According to RPBE, a supported 2-atom Co cluster on adsorbate-free C54-TiSi<sub>2</sub>(001) (energetically lowest form found, including reactive binding to the surface) (remark: the same calculation in r2SCAN+rVV10 missed its lab check; may include a change of the surface itself; it reacts with the surface, and a lower structure may well be missing; the thin slab distorts; the surface is metastable, as it has a lower form) has an average adatom–adatom binding energy per atom of the cluster, isolated-adatom reference (positive = attractive) of 0.11 eV, an excess energy per atom relative to the bulk metal of -0.42 eV and an energy released per atom on forming the adsorbed cluster from free gas-phase atoms (positive if exothermic) of 4.77 eV. At the RPBE level, Mn6 cluster on Ti(0001) (lowest-energy isomer identified, without surface reaction) (remark: the same calculation in r2SCAN+rVV10 missed its lab check; the slab's magnetism may be an artefact; a cluster changed between flat and heaped in this method; its magnetic state differs between methods) shows an average adatom–adatom binding energy per atom of the cluster, isolated-adatom reference (positive = attractive) of 0.19 eV and an energy released per atom on forming the adsorbed cluster from free gas-phase atoms (positive if exothermic) of 2.98 eV. According to HSE06+D3(BJ)//r2SCAN+rVV10, Co_6 on fully CH<sub>3</sub>-terminated Si(111) (one CH<sub>3</sub> on each top Si atom) (lowest-energy isomer identified, without surface reaction) (remark: the same calculation in r2SCAN+rVV10 missed its lab check; may include a change of the surface itself; an atom lies within the surface; the lowest form lies wholly beneath the top layer; another search's cluster is lower in this method; a larger cell may hold a lower, longer shape; the program warned about an electronic state) has an average adatom–adatom binding energy per atom of the cluster, isolated-adatom reference (positive = attractive) of 0.42 eV, an energy released per atom on forming the adsorbed cluster from free gas-phase atoms (positive if exothermic) of 2.70 eV and a fragmentation energy, N → 4 + 2 atoms, both fragments adsorbed of 1.37 eV. At the rev-vdW-DF2 level, an adsorbed cobalt cluster of 2 atoms on clean AlN(10-10) (lowest-energy isomer identified, without surface reaction) (remark: the same calculation in r2SCAN+rVV10 missed its lab check) shows an average adatom–adatom binding energy per atom of the cluster, isolated-adatom reference (positive = attractive) of 0.44 eV, a dissociation energy for loss of one atom as an isolated adatom of 0.88 eV, an excess energy per atom relative to the bulk metal of 1.92 eV and an energy released per atom on forming the adsorbed cluster from free gas-phase atoms (positive if exothermic) of 3.25 eV. At the PBEsol level, Ta_6 on β-Si<sub>3</sub>N<sub>4</sub>(10-10) (4.5 NH<sub>2</sub> nm⁻² and 4.5 NH nm⁻²) (lowest-energy isomer identified, without surface reaction) (remark: the same calculation in r2SCAN+rVV10 missed its lab check; rests on an intact structure that is metastable against reacting with the surface; a cluster reacted with the surface in this method; the flat form isn't level) shows an average adatom–adatom binding energy per atom of the cluster, isolated-adatom reference (positive = attractive) of 4.11 eV, an excess energy per atom relative to the bulk metal of 2.79 eV, an energy released per atom on forming the adsorbed cluster from free gas-phase atoms (positive if exothermic) of 6.14 eV and a fragmentation energy, N → 3 + 3 atoms, both fragments adsorbed of 5.54 eV. At the r2SCAN+rVV10 level, Zn3 cluster on Al(111) (lowest-energy isomer identified, without surface reaction) (remark: this method missed its lab check) shows an average adatom–adatom binding energy per atom of the cluster, isolated-adatom reference (positive = attractive) of 0.29 eV, a dissociation energy for loss of one atom as an isolated adatom of 0.54 eV, an excess energy per atom relative to the bulk metal of 0.44 eV and an energy released per atom on forming the adsorbed cluster from free gas-phase atoms (positive if exothermic) of 1.25 eV. According to PBEsol, a cluster of 2 palladium atoms on an octahedrally coordinated (1T) HfS<sub>2</sub> monolayer (lowest-energy isomer identified, without surface reaction) (remark: the same calculation in r2SCAN+rVV10 missed its lab check; rests on an intact structure that is metastable against reacting with the surface) has an average adatom–adatom binding energy per atom of the cluster, isolated-adatom reference (positive = attractive) of -0.38 eV, a dissociation energy for loss of one atom as an isolated adatom of -0.77 eV, an excess energy per atom relative to the bulk metal of 0.79 eV and an energy released per atom on forming the adsorbed cluster from free gas-phase atoms (positive if exothermic) of 3.66 eV. According to PBEsol, a 3-atom Ti cluster on monolayer MoTe2 (lowest form found, unreacted with the surface) (remark: the same calculation in r2SCAN+rVV10 missed its lab check; a cluster changed between flat and heaped in this method) has an average adatom–adatom binding energy per atom of the cluster, isolated-adatom reference (positive = attractive) of 1.31 eV, a dissociation energy for loss of one atom as an isolated adatom of 2.80 eV, an excess energy per atom relative to the bulk metal of 2.14 eV and an energy released per atom on forming the adsorbed cluster from free gas-phase atoms (positive if exothermic) of 3.69 eV. At the PBEsol level, Sn3 cluster on Pt(111) (lowest-energy isomer identified, without surface reaction) (remark: the same calculation in r2SCAN+rVV10 missed its lab check) shows an average adatom–adatom binding energy per atom of the cluster, isolated-adatom reference (positive = attractive) of -0.18 eV and a dissociation energy for loss of one atom as an isolated adatom of -0.31 eV. According to r2SCAN+rVV10, Ni_6 cluster on the hydroxylated (-111) surface of monoclinic HfO<sub>2</sub> with 2.3 nm⁻² terminal OH and 2.3 nm⁻² bridging OH (lowest-energy isomer identified, without surface reaction) (remark: this method missed its lab check) has an average adatom–adatom binding energy per atom of the cluster, isolated-adatom reference (positive = attractive) of 0.50 eV, a dissociation energy for loss of one atom as an isolated adatom of 0.96 eV, an excess energy per atom relative to the bulk metal of 1.59 eV, an energy released per atom on forming the adsorbed cluster from free gas-phase atoms (positive if exothermic) of 3.25 eV and a fragmentation energy, N → 4 + 2 atoms, both fragments adsorbed of 1.51 eV. At the HSE06+D3(BJ)//r2SCAN+rVV10 level, an adsorbed ruthenium cluster of 2 atoms on clean GaAs(110) (energetically lowest form found, including reactive binding to the surface) (remark: the same calculation in r2SCAN+rVV10 missed its lab check; an atom lies within the surface; it reacts with the surface, and a lower structure may well be missing) shows an average adatom–adatom binding energy per atom of the cluster, isolated-adatom reference (positive = attractive) of 0.74 eV. According to r2SCAN+rVV10, Mn_2/θ-TaN(0001)-Ta (clean surface, Ta-terminated) (lowest-energy isomer identified, without surface reaction) (remark: this method missed its lab check; the program warned about an electronic state; the slab's magnetism may be an artefact; its magnetic state differs between methods) has an average adatom–adatom binding energy per atom of the cluster, isolated-adatom reference (positive = attractive) of -0.30 eV, a dissociation energy for loss of one atom as an isolated adatom of -0.60 eV and an energy released per atom on forming the adsorbed cluster from free gas-phase atoms (positive if exothermic) of 3.31 eV. According to RPBE, Nb2 cluster on Co(0001) (lowest-energy isomer identified, without surface reaction) (remark: the same calculation in r2SCAN+rVV10 missed its lab check) has an average adatom–adatom binding energy per atom of the cluster, isolated-adatom reference (positive = attractive) of -0.02 eV, a dissociation energy for loss of one atom as an isolated adatom of -0.05 eV, an excess energy per atom relative to the bulk metal of 1.17 eV and an energy released per atom on forming the adsorbed cluster from free gas-phase atoms (positive if exothermic) of 5.22 eV. According to RPBE, a 5-atom Mn cluster on Ir(111) (lowest form found, unreacted with the surface) (remark: the same calculation in r2SCAN+rVV10 missed its lab check) has an average adatom–adatom binding energy per atom of the cluster, isolated-adatom reference (positive = attractive) of 0.07 eV, a dissociation energy for loss of one atom as an isolated adatom of 0.18 eV, an energy released per atom on forming the adsorbed cluster from free gas-phase atoms (positive if exothermic) of 3.36 eV and a fragmentation energy, N → 3 + 2 atoms, both fragments adsorbed of 0.22 eV. At the PBEsol level, Mn4 cluster on Ta(110) (lowest-energy isomer identified, without surface reaction) (remark: the same calculation in r2SCAN+rVV10 missed its lab check) shows an average adatom–adatom binding energy per atom of the cluster, isolated-adatom reference (positive = attractive) of 0.19 eV, a dissociation energy for loss of one atom as an isolated adatom of 0.26 eV, an energy released per atom on forming the adsorbed cluster from free gas-phase atoms (positive if exothermic) of 4.00 eV and a fragmentation energy, N → 2 + 2 atoms, both fragments adsorbed of 0.39 eV. According to PBEsol, Fe_4 adsorbed on pristine rutile TiO<sub>2</sub>(110) (lowest-energy isomer identified, without surface reaction) (remark: the same calculation in r2SCAN+rVV10 missed its lab check; depends on the slab's thickness) has an average adatom–adatom binding energy per atom of the cluster, isolated-adatom reference (positive = attractive) of 0.52 eV, a dissociation energy for loss of one atom as an isolated adatom of 1.09 eV, an excess energy per atom relative to the bulk metal of 1.78 eV, an energy released per atom on forming the adsorbed cluster from free gas-phase atoms (positive if exothermic) of 3.88 eV and a fragmentation energy, N → 2 + 2 atoms, both fragments adsorbed of 1.85 eV. According to HSE06+D3(BJ)//r2SCAN+rVV10, a 4-atom Rh cluster on bare hexagonal La2O3(0001) (lowest form found, unreacted with the surface) (remark: the same calculation in r2SCAN+rVV10 missed its lab check; the program warned about an electronic state) has an average adatom–adatom binding energy per atom of the cluster, isolated-adatom reference (positive = attractive) of 0.94 eV, an energy released per atom on forming the adsorbed cluster from free gas-phase atoms (positive if exothermic) of 3.08 eV and a fragmentation energy, N → 2 + 2 atoms, both fragments adsorbed of 2.30 eV. According to RPBE, a 4-atom Mn cluster on Ru(0001), with a full layer of H in fcc hollows (lowest form found, unreacted with the surface) (remark: the same calculation in r2SCAN+rVV10 missed its lab check; a larger cell may hold a lower, longer shape; rests on an intact structure that is metastable against reacting with the surface) has an average adatom–adatom binding energy per atom of the cluster, isolated-adatom reference (positive = attractive) of 0.38 eV, a dissociation energy for loss of one atom as an isolated adatom of 0.52 eV, an energy released per atom on forming the adsorbed cluster from free gas-phase atoms (positive if exothermic) of 2.42 eV and a fragmentation energy, N → 2 + 2 atoms, both fragments adsorbed of 0.93 eV. At the rev-vdW-DF2 level, 2-atom Ti cluster on the clean buckled-dimer Ge(100)-p(2×2) surface (energetically lowest form found, including reactive binding to the surface) (remark: the same calculation in r2SCAN+rVV10 missed its lab check; an atom lies within the surface; includes the cost of raising sunken adatoms to the surface; it reacts with the surface, and a lower structure may well be missing) shows an average adatom–adatom binding energy per atom of the cluster, isolated-adatom reference (positive = attractive) of -0.32 eV. According to RPBE, an adsorbed bismuth cluster of 3 atoms on clean TiC(100) (lowest-energy isomer identified, without surface reaction) (remark: the same calculation in r2SCAN+rVV10 missed its lab check) has an average adatom–adatom binding energy per atom of the cluster, isolated-adatom reference (positive = attractive) of 0.51 eV, a dissociation energy for loss of one atom as an isolated adatom of 0.49 eV and an energy released per atom on forming the adsorbed cluster from free gas-phase atoms (positive if exothermic) of 2.17 eV. At the r2SCAN+rVV10 level, a 4-atom bismuth cluster supported on the bare (10-10) surface of wurtzite ZnO (lowest-energy isomer identified, without surface reaction) (remark: this method missed its lab check) shows an average adatom–adatom binding energy per atom of the cluster, isolated-adatom reference (positive = attractive) of 0.90 eV, a dissociation energy for loss of one atom as an isolated adatom of 1.36 eV, an energy released per atom on forming the adsorbed cluster from free gas-phase atoms (positive if exothermic) of 2.47 eV and a fragmentation energy, N → 2 + 2 atoms, both fragments adsorbed of 1.03 eV. According to HSE06+D3(BJ)//r2SCAN+rVV10, Fe_2 cluster supported on a MoSe<sub>2</sub> monolayer (lowest-energy isomer identified, without surface reaction) (remark: the same calculation in r2SCAN+rVV10 missed its lab check; rests on an intact structure that is metastable against reacting with the surface) has an average adatom–adatom binding energy per atom of the cluster, isolated-adatom reference (positive = attractive) of 0.32 eV, a dissociation energy for loss of one atom as an isolated adatom of 0.64 eV and an energy released per atom on forming the adsorbed cluster from free gas-phase atoms (positive if exothermic) of 1.20 eV. According to r2SCAN+rVV10, a cluster of 2 niobium atoms on an octahedrally coordinated (1T) SnS<sub>2</sub> monolayer (energetically lowest form found, including reactive binding to the surface) (remark: this method missed its lab check; it reacts with the surface, and a lower structure may well be missing) has an average adatom–adatom binding energy per atom of the cluster, isolated-adatom reference (positive = attractive) of 0.74 eV, an excess energy per atom relative to the bulk metal of 0.26 eV and an energy released per atom on forming the adsorbed cluster from free gas-phase atoms (positive if exothermic) of 6.50 eV. According to rev-vdW-DF2, 3-atom Mg cluster on α-SiO<sub>2</sub>(101) (cristobalite) with a surface F density of 4.9 nm⁻² (lowest-energy isomer identified, without surface reaction) (remark: the same calculation in r2SCAN+rVV10 missed its lab check; the flat form isn't level) has an average adatom–adatom binding energy per atom of the cluster, isolated-adatom reference (positive = attractive) of 0.08 eV, a dissociation energy for loss of one atom as an isolated adatom of 0.18 eV, an excess energy per atom relative to the bulk metal of 1.16 eV and an energy released per atom on forming the adsorbed cluster from free gas-phase atoms (positive if exothermic) of 0.21 eV.